Calculated properties

Task: estimate the PBEsol result for Si: the Si(001) surface with 4 Cl added and 2 Si removed, structure 103bd8.
Answer: energy relative to the initial configuration -0.31 eV